First-principles data

HSE06 gives trigonal SnTa2O6 [P-31m] a calculated electronic band gap of 2.81 eV.

HSE06 with spin-orbit coupling gives monoclinic Zr2N2ICl [C2/m] a calculated electronic band gap of 1.94 eV.

GW (G0W0 from HSE06) gives tetragonal MgIn2SnP4 [I-4] (start: HSE06) a calculated electronic band gap of 1.85 eV.

HSE06 predicts that orthorhombic RbY2CuS4 [Cmcm] has a calculated electronic band gap of 1.98 eV.

G0W0 with spin-orbit coupling gives orthorhombic Na2LiAuTe2 [Pmc2_1] a calculated electronic band gap of 1.84 eV.

HSE06 predicts that tetragonal lanthanum copper oxyselenide [P4/nmm] has a calculated electronic band gap of 2.72 eV. In the lab, LaCuOSe (P4/nmm) shows a band gap of 2.8 eV (ZrCuSiAs type).

HSE06 predicts that lithium tungsten oxide(IV) has a calculated electronic band gap of 5.25 eV. In experiments on Li2WO4 (R-3), the optical gap is 3.5 eV (indirect allowed Tauc fit, UV-Vis Kubelka-Munk Tauc plot).

r²SCAN predicts that rhombohedral Tl2Sr2O3 [R-3m] has a calculated electronic band gap of 2.31 eV.

r2SCAN+rVV10 gives monoclinic NaWO3F [P2_1] a calculated electronic band gap of 2.55 eV.

GGA-PBEsol gives rhombohedral Pd3ZnPbS2 [R-3m] a calculated electronic band gap of 0.00 eV.

HSE06 gives trigonal Li3Cd2InS4 [P-3m1] a calculated electronic band gap of 1.96 eV.

r2SCAN+rVV10 predicts that tetragonal SrSbSe2F [P4/nmm] has a calculated electronic band gap of 0.00 eV.

HSE06 gives trigonal ZnAlCl4 [P-3] a calculated electronic band gap of 4.37 eV.

r2SCAN+rVV10 predicts that monoclinic potassium digermanate [Cc] has a calculated electronic band gap of 3.48 eV.

HSE06 predicts that trigonal Sn3SiS2F6 [P31m] has a calculated electronic band gap of 1.95 eV.

r2SCAN+rVV10 predicts that monoclinic CuSnTaS5 [P2_1/m] has a calculated electronic band gap of 0.45 eV.

GW (G0W0 from r2SCAN) predicts that KSnVO4 [Cmcm] (start: r²SCAN) has a calculated electronic band gap of 3.88 eV.

HSE06 gives cubic TlBa2NbO6 [Fm-3m] a calculated electronic band gap of 3.82 eV.

r²SCAN predicts that ThCr2Si2-type LaCo2Si2 has a calculated electronic band gap of 0.00 eV.

r2SCAN+U gives tetragonal Li3MnOF3 [P4/nmm] a calculated electronic band gap of 2.84 eV.

HSE06 predicts that monoclinic WSe4 [Cm] has a calculated electronic band gap of 1.43 eV.

r2SCAN+rVV10 predicts that rhombohedral CdIn4Sb4S [R3m] has a calculated electronic band gap of 0.00 eV.

HSE06 gives tetragonal CdZnSi2Sb4 [I-4] a calculated electronic band gap of 1.04 eV.

HSE06 predicts that orthorhombic CuSiPS [Pmn2_1] has a calculated electronic band gap of 1.13 eV.

HSE06 gives monoclinic Re3BeAlSi4 [Cm] a calculated electronic band gap of 0.57 eV.

HSE06 predicts that RbVCl6 [R-3] has a calculated electronic band gap of 1.92 eV.

r2SCAN+rVV10 gives monoclinic InSiHSe4 [P2] a calculated electronic band gap of 1.74 eV.

HSE06 gives cubic zirconium oxysulfide a calculated electronic band gap of 3.52 eV.

HSE06 gives double perovskite barium indium niobate a calculated electronic band gap of 5.12 eV.

HSE06 predicts that rhombohedral Ca2SiI6 [R-3] has a calculated electronic band gap of 3.64 eV.

HSE06 gives P4O6S4 [I-4c2] a calculated electronic band gap of 5.19 eV.

HSE06 predicts that Pb2ZnTe3 [R3m] has a calculated electronic band gap of 1.24 eV.